* orthorhombic Ba₃Si₂N₄ in Imma, orthorhombic: hybrid DFT (HSE06) calculated VBM–CBM gap 0.00 eV
* triclinic La₅MgIr₃O₁₆ in P1̄, triclinic: hybrid DFT (HSE06) calculated VBM–CBM gap 1.19 eV
* RbNdMnTe3 in Cmcm: hybrid DFT (HSE06) (remark: 4f levels left out) calculated VBM–CBM gap 2.08 eV
* CaMg2Ga2N4 in Cm: hybrid DFT (HSE06) calculated VBM–CBM gap 2.87 eV
* α-Fe₂O₃ in R3̄c, rhombohedral: GW (G0W0 from r²SCAN) calculated VBM–CBM gap 2.34 eV; vs experiment: band gap 2.1 eV (α, corundum type)
* orthorhombic MnPt₅Zn₆ in Cmmm, orthorhombic: DFT (r2SCAN) calculated VBM–CBM gap 0.00 eV
* W3MoSe2S6 in P3m1: hybrid DFT (HSE06) calculated VBM–CBM gap 1.07 eV
* tetragonal SrY₄Rh₅ in P4/mmm, tetragonal: DFT (r2SCAN) calculated VBM–CBM gap 0.00 eV
* rhombohedral VSb₃(PO₄)₆ in R3, rhombohedral: hybrid DFT (HSE06) calculated VBM–CBM gap 2.93 eV
* Cs2Ti2S9 in R3: hybrid DFT (HSE06) calculated VBM–CBM gap 2.02 eV
* monoclinic Mg₃H₅F in P2/m, monoclinic: hybrid DFT (HSE06) calculated VBM–CBM gap 5.15 eV
* rhombohedral Tl₂RaO₂ in R3̄m, rhombohedral: hybrid DFT (HSE06) calculated VBM–CBM gap 2.02 eV